Calculated properties

tetragonal Ni2Mo2Si3Ge (P4mm, tetragonal) by r2SCAN meta-GGA → density of states within about 0.2 eV of the Fermi level 0.682 states/eV per atom
tetragonal LiAgScAlS4 (I-4, tetragonal) by r2SCAN meta-GGA → bulk modulus 51 GPa